With r²SCAN on HSE06 geometries, we obtain for Zr on Al's site next to interstitial N in wurtzite AlN in P63mc (charge +1, spin 1/2, about C1 symmetry, nucleus: N with 1 N at 1.34 Å, 1 Al at 1.79 Å and 1 Zr at 2.06 Å, part of the defect and with the most spin) a quadrupole coupling eQVzz/h of ¹⁴N of -4.09 MHz and a net spin on the atom (in its Voronoi cell) of 0.565 electrons.